Simulation summary

Q: What does r²SCAN give for an H atom (neighbours Ga at 1.71 Å (which has 3 O), Zn at 1.76 Å (3 O); nearest O at 2.60 and 2.73 Å) at an O vacancy holding one H (charge 0; as H on metal; the missing O was bonded to 1 In, 1 Ga and 2 Zn; nearest metals Ga at 1.8 Å, Zn at 2.1 Å, In at 2.4 Å, Zn at 2.6 Å and Ga at 2.6 Å) in a-InGaZnO₄ obtained at a quenching rate of 270 K ps⁻¹ (remark: not checked against measurements; a learned potential made the glass; this form is never the stable one in HSE06)?
A: The ¹H isotropic hyperfine coupling constant is 26.6 MHz, the smallest-magnitude principal value of the ¹H hyperfine tensor is 24.3 MHz, the principal ¹H hyperfine coupling constant of intermediate magnitude is 25.0 MHz and the largest-magnitude eigenvalue of the ¹H hyperfine matrix is 30.4 MHz.

Task: estimate the HSE06 on r2SCAN geometries result for an H atom (neighbours Zn at 1.79 Å (which has 4 O), Ga at 1.95 Å (5 O); nearest O at 2.37 and 2.49 Å) at interstitial H (charge 0; as H on metal; nearest metals Zn at 1.8 Å, Ga at 1.9 Å, Ga at 2.8 Å, Ga at 2.8 Å and Zn at 3.1 Å) in a-In–Ga–Zn–O with cation ratio In:Ga:Zn = 1:3:2 (remark: a learned potential made the glass; this form is never the stable one in HSE06).
Answer: ¹H isotropic hyperfine coupling constant 845 MHz, smallest-magnitude principal value of the ¹H hyperfine tensor 842 MHz, principal ¹H hyperfine coupling constant of intermediate magnitude 843 MHz and largest-magnitude eigenvalue of the ¹H hyperfine matrix 850 MHz